| compound | space group | case | functional | calculated bandgap energy [eV] | experiment |
|---|---|---|---|---|---|
| platinum disulfide | - | 2D slab, double layer, interlayer rotation 180°, S–S eclipsed across the interface | rev-vdW-DF2 | 1.41 | - |
| AlInMnNi | P4mm | superlattice period 1 + 1 | PBE | 0.00 | - |
| TaNbO4F2 | Pmmm | 3 + 3 superlattice | B3LYP | 2.91 | - |
| Sn2Pb2Se2TeS | P4/mmm | 3 + 3 superlattice | r2SCAN | 0.00 | - |
| cobalt(II) iodide | - | 2D slab, bilayer, parallel stacking, I above subsurface I | HSE06 | 0.00 | - |
| SnSSe | - | 2D slab, bilayer, one layer rotated by 180°, Se directly above S | HSEsol | 1.24 | - |
| Ge₂SbBiSe₅ | - | 2D slab, 2L, parallel orientation, Se eclipsing Se | RPBE | 0.63 | - |
| SiO2 | Fd-3m | - | GW (G0W0@PBE) | 8.51 | SiO2 (quartz, P3121): band gap 9.0 eV (approximate) |